Calculations on AsInMn₂Te [I4mm] with r2SCAN+rVV10 yield a net magnetic moment of 0.00 μB/atom. With r2SCAN+D4, we obtain for Cl₅OP [P2₁/m] a computed band gap of 3.36 eV. Calculations on molybdenum sesquioxide [R-3c] (double counting: following, kelvin: 600) with PBEsol+DMFT at 600 K, paramagnetic yield a paramagnet's gap by DMFT of 0.0 eV, a paramagnet's largest lasting local moment along one axis by DMFT of 1.9 μB and a largest instantaneous local moment along one axis by DMFT of 2.34 μB. Calculations on BBa₂O₆Ta [P-1] with r2SCAN yield a density of 6.10 g/cm³, an energy above competing phases of 35 meV/atom and a cohesive energy of 6.66 eV/atom. Calculations on CrO(OH) [R3m] with r2SCAN+U+rVV10 yield a computed least direct gap of 3.37 eV. Calculations on CaLu3HfN5 [Cm] with r2SCAN yield a volume of 13.2 Å³/atom. Calculations on zircon-type holmium chromate(V) with PBE (remark: 4f moments left out) yield a largest atomic moment of 0.74 μB, a magnetisation of 0.15 T, a size of the spin polarisation at Fermi level of 100 % and a lead of parallel spins over the best other order of 14 meV per magnetic atom. With DD-r2SCANH with spin-orbit coupling, we obtain for CsIrS2 [P63/mmc] a computed band gap of 2.29 eV. With PBE, we obtain for B₄Ir₃Zr [P6₃/m] a formation energy of -0.53 eV/atom. Calculations on F₆Li₃Lu [Pmn2₁] with r2SCAN yield a computed least direct gap of 8.26 eV. Calculations on Ni₇O₈ [P4/mmm] with r2SCAN+U yield a density of 6.29 g/cm³ and a states at Fermi level of 0.14 per eV per atom. Calculations on FeNiP [Pnma] with r2SCAN yield a formation energy of -0.44 eV/atom. With r2SCAN+rVV10, we obtain for KO₃Ru [Pm-3m] a net magnetic moment of 0.00 μB/atom. Calculations on MgO₆PoSr₂ [R-3] with r2SCAN yield a formation energy of -2.29 eV/atom. With r2SCAN+U, we obtain for Cr₃Li₂O₈Ru [P4₃32] a density of 4.61 g/cm³ and an energy above competing phases of -9 meV/atom. Calculations on K2AgCuO4 [Amm2] (temperature: 300) with PET-MAD, anharmonic (SCPH), static frequency at 300 K, on a structure that the potential relaxed and DFT didn't yield a static frequency of the lowest optical mode at Γ at 300 K by SCPH in a learned potential of 76 cm⁻¹.